First-principles data

1. NiPtSn2 (P-3m1): DFT-r2SCAN volume per atom 18.6 A^3/atom
2. rhombohedral Pb₃Sb₄O₁₃ (No. 160): DFT-r2SCAN heat of formation -1.52 eV atom⁻¹